Simulation summary

When VO(AsO4) (P2_1/c) is calculated with r²SCAN, the mean electron effective mass is 14.00 m_e.

When Cu2AlBS4 (I-4) is calculated with r²SCAN, the mean electron effective mass is 0.48 m_e.

We ran r2SCAN+rVV10 on AlOF (Pmmn) and found that its mean electron effective mass is 0.49 m_e.

When C30H10Eu4O26 (P-1) is calculated with r2SCAN+rVV10, the mean electron effective mass is 28.00 m_e.

We ran r2SCAN+rVV10 on Fr2PbBr2Cl2 (I4/mmm) and found that its mean electron effective mass is 0.41 m_e.

When Gd2HgO4 (C2/m) is calculated with r²SCAN, the mean electron effective mass is 1.30 m_e.

When KCaInCl6 (P-31c) is calculated with r2SCAN+rVV10, the mean electron effective mass is 1.10 m_e.

We ran r2SCAN+rVV10 on Hg2TlF (Pmmn) and found that its mean electron effective mass is 0.30 m_e.

When SrRuO4 (I4_1/amd) is calculated with r²SCAN, the mean electron effective mass is 9.00 m_e.

When Cs2MgCdP2 (P-4m2) is calculated with r2SCAN+rVV10, the mean electron effective mass is 0.36 m_e.

When Na2CuMnBr6 (P1) is calculated with r2SCAN+U+rVV10, the mean electron effective mass is 29.00 m_e.

We ran r2SCAN+U on tetragonal LiMnO2 (I4_1/amd) and found that its mean electron effective mass is 2.70 m_e.

When K2BiMoO4(PO4) (Ibca) is calculated with r²SCAN, the mean electron effective mass is 3.70 m_e.

We ran r2SCAN+rVV10 on NaGaI2 (P4/mmm) and found that its mean electron effective mass is 0.28 m_e.

We ran r²SCAN on Sr2MgZrS5 (Cmc21) and found that its mean electron effective mass is 0.69 m_e.

When Pb2PtNpO6 (C2/m) is calculated with r²SCAN, the mean electron effective mass is 2.20 m_e.

We ran r²SCAN on RbTcO3 (P-1) and found that its mean electron effective mass is 11.00 m_e.

When SrCaP2 (P-62m) is calculated with r2SCAN+rVV10, the mean electron effective mass is 0.42 m_e.

When Sr3LaP3 (P2_13) is calculated with r2SCAN+rVV10, the mean electron effective mass is 1.10 m_e.

We ran r²SCAN on Cs2ThMo3O12 (Pnnm) and found that its mean electron effective mass is 12.00 m_e.

We ran r²SCAN on Ce2ThO6 (Immm) and found that its mean electron effective mass is 9.80 m_e.

When La2(C4O4)(SO4)2·4H2O (P2_1/c) is calculated with r2SCAN+rVV10, the mean electron effective mass is 14.00 m_e.

We ran r²SCAN on Pd2As2O7 (C2/m) and found that its mean electron effective mass is 1.30 m_e.

We ran r2SCAN+rVV10 on Cs2Ac2PaS6 (C2/m) and found that its mean electron effective mass is 2.60 m_e.